Computed values

compound & system & method & remark & result \\
\hline
InGaZnO4 in the amorphous phase & Zn atom (bonded to 4 O; 2.45 Å from the defect) at interstitial H (charge +1; as a hydroxyl; nearest metals Zn at 2.5 Å, Zn at 2.5 Å, In at 2.6 Å, Zn at 2.7 Å and Ga at 3.1 Å) & LAK on r2SCAN geometries & such values missed their lab check; a learned potential made the glass; includes a lasting rearrangement of the glass; the sign means little, as η is near 1 & nuclear quadrupole coupling constant C_Q of ⁶⁷Zn 30.0 MHz \\
amorphous indium-zinc oxide (1:3 In:Zn) & Zn atom (bonded to 4 O at 1.94 to 2.02 Å) (the 2nd highest in coupling of 3 such), non-defective cell, melt-quench realization 4 & LAK on r2SCAN geometries & such values missed their lab check; a learned potential made the glass & nuclear quadrupole coupling constant C_Q of ⁶⁷Zn 16.6 MHz \\
amorphous In-Ga-Zn oxide (In:Ga:Zn = 1:3:6) & Zn atom (neighbours O at 1.85, 1.88 and 1.91 Å; nearest metal Zn at 3.04 Å; 2.62 Å from the defect) at an O vacancy (charge +2; the missing O was bonded to 1 Ga and 3 Zn; nearest metals Ga at 2.1 Å, Zn at 2.4 Å, Zn at 2.4 Å, Zn at 2.6 Å and Zn at 2.9 Å) & DFT (r2SCAN) & such values missed their lab check; a learned potential made the glass; includes a lasting rearrangement of the glass & nuclear quadrupole coupling constant C_Q of ⁶⁷Zn 58.7 MHz; electric field gradient asymmetry parameter 0.10 \\